## surface reaction MoO2I2(ads) + Al(ads) → MoO2I(ads) + AlI(ads) on Mo(321) bearing 5.4 preadsorbed Al per nm², supercell area of 1.11 nm²
harmonic transition-state theory on r2SCAN+rVV10//rev-vdW-DF2 results
remark: the same calculation in rev-vdW-DF2 missed its lab check on clean surfaces' barriers; it may split as it lands; may be too fast, as any rise to the separated fragments isn't counted
log₁₀(k_1/s⁻¹), forward step, per site with θ = 1 for each adsorbed reactant, T = 200 °C: 11.1
log₁₀(k_1/s⁻¹), forward step, per site with θ = 1 for each adsorbed reactant, T = 300 °C: 11.3
log₁₀(k_1/s⁻¹), forward step, per site with θ = 1 for each adsorbed reactant, T = 400 °C: 11.5

## reaction cyclo[C(CH(CH3)2)CHCH2C(CH3)CHCH]* → cymene* + H* on Ru(10-11), cymene: p-cymene
harmonic transition-state theory on optB88-vdW//rev-vdW-DF2 results
remark: the same calculation in rev-vdW-DF2 missed its lab check on barriers; the saddle is mainly another motion than the bond's breaking
log10 of the forward rate constant in s⁻¹ at 200 °C: 8.8
log10 of the forward rate constant in s⁻¹ at 300 °C: 9.6
log10 of the forward rate constant in s⁻¹ at 400 °C: 10.1
common logarithm of the rate constant of the back reaction in s⁻¹ per site, at 300 °C and unit coverages: 2.1